DFT results

GaCr₂N MAX phase, Al on the Cr site, 1 in 16
functional: PBEsol+DMFT
maximum PM-phase persistent d-shell moment: 1.531 μB
maximum equal-time d-shell moment: 2.439 μB

tetragonal ordered Rb₀.₅Na₀.₅MgP (P4mm), neutral vacancy on the Rb sublattice, 24-atom cell, from the pure elements
functional: HSE06
remark: doubtful: it includes the strain energy of another functional's geometry
formation energy: 2.5 eV

orthorhombic BaRbBr₃ (Pmmn), (1 0 0) facet, 9.8 Å film
functional: HSE06
calculated minimum direct energy gap: 4.927 eV

Ag₃Au₂, film with its surfaces parallel to the (0001) planes, about 12 Å thick ({111} on the underlying cubic axes)
functional: LDA+SOC
electronic density of states near the Fermi level (within about 0.2 eV): 0.289 states/eV per atom

tetragonal GaSc₆N₇ (I4/mmm), C on the N site (site 1 of 4), 2.86% C
functional: r²SCAN
remark: doubtful: the cells may differ in a second way, such as a distortion that only some of them made, so their differences needn't come from the stated change
lattice parameter a: 3.175 Å
unit cell dimension c: 31.16 Å
doped-site bond distance d_avg, averaged over the 6 nearest neighbours: 2.240 Å
relative change in volume per atom: 0.664 %

monoclinic HfCu₂S₃ (C2/m), (1 1 0) facet, 7.2 Å film
functional: r²SCAN
E_surf: 0.6 J/m²

monoclinic Al₇Cu₂Sc₃ (C2/m), neutral vacancy on the Sc sublattice (16-fold site), 36-atom cell, from the pure elements
functional: HSE06
remark: doubtful: it includes the strain energy of another functional's geometry
formation energy: 3.0 eV

triclinic Pt₂MoSe₄STe (P1)
functional: LDA
remark: doubtful: it includes the strain energy of another functional's geometry
MoPt₂Se₅Te–MoPt₂S₅Te mixing energy (Cm endmembers as reference): -3.341 meV/atom